Within ωB97X-D3(BJ), gaseous HfCpCl3⁺ (doublet, cation of: trichloro(cyclopentadienyl)hafnium) is found to have a maximum Cl–Hf–Cp angle of 113 °.
gaseous HfCpCl3 (name: trichloro(cyclopentadienyl)hafnium) was studied in ωB97X-D3(BJ), where its maximum Cl–Hf–Cp angle equals 114 °.